When a La–Sc defect pair (La_Zr–Sc_Hf) in HfZrO₄ (HZO) in Pc, No. 7 (polar orthorhombic phase, Hf and Zr in alternate (001) planes, charge -1, spin 1/2, about C1 symmetry, nucleus: O with 2 Zr at 2.04 to 2.17 Å and 1 Hf at 2.14 Å, 4.64 Å from the atom with the most spin) is calculated with r2SCAN on HSE06 geometries (remark: this charge is never the stable one; in a test radical the isotropic part was over 25% off the all-electron value), the isotropic ¹⁷O hyperfine coupling a is -3.70 MHz and the axial ¹⁷O hyperfine coupling b (A∥ = a + 2b) is -3.87 MHz.